1. Cu(NH₃)₂CO₃ (P2₁/c, no. 14): r2SCAN+U+rVV10 net magnetization 0.00 μB per atom
2. Ba-Pd-Pt-Sn compound Ba₂Pd₄PtSn₃ (P-4m2, no. 115): r2SCAN meta-GGA volumetric mass density 8.81 g cm⁻³
3. As₂Po (P-3m1, no. 164): r2SCAN+rVV10 distance between nearest arsenic atoms 2.60 Å, closest As–Po contact distance 2.87 Å
4. zirconium nickel arsenide (ZrNiAs) (P-6m2, no. 187): r2SCAN meta-GGA unsigned quadrupole coupling constant (QCC) of Ni 7.67 MHz, frequency of the uppermost Ni NQR line 3.83 MHz, principal EFG component V_zz at the As site 0.16 ×10²¹ V/m², electric field gradient asymmetry η at the arsenic nucleus 0.00, unsigned quadrupole coupling constant (QCC) of As 1.22 MHz, frequency of the uppermost As NQR line 0.612 MHz
5. tantalum vanadium phosphide (Ta₂V₃P₂) (C2/m, no. 12): r2SCAN meta-GGA elastic shear modulus 98.5 GPa, tensile modulus 258 GPa, negative ratio of transverse to axial strain 0.31, volumetric mass density 9.80 g cm⁻³, bulk modulus (K) 228 GPa, elastic anisotropy (universal index) 1.1
6. Ba-Ag-In-Ga compound Ba₂AgIn₃Ga₄ (P-4m2, no. 115): r2SCAN meta-GGA closest In–Ga contact distance 2.76 Å, closest Ag–Ga contact distance 2.77 Å, closest Ba–In contact distance 3.60 Å
7. C₅H₇N₃ (P2₁2₁2₁, no. 19): r2SCAN+rVV10 average atomic basin volume of carbon from Bader analysis 9.3 Å^3, average atomic basin volume of hydrogen from Bader analysis 4.3 Å^3, average atomic basin volume of nitrogen from Bader analysis 15.4 Å^3
8. SrCa₇Mn₇TiO₂₂ (Cm, no. 8): r2SCAN+U principal EFG component V_zz at the Sr site 8.90 ×10²¹ V/m², electric field gradient asymmetry η at the strontium nucleus 0.45, unsigned quadrupole coupling constant (QCC) of Sr 65.6 MHz, frequency of the uppermost Sr NQR line 10.8 MHz, principal EFG component V_zz at the Ti site 6.44 ×10²¹ V/m², electric field gradient asymmetry η at the titanium nucleus 0.08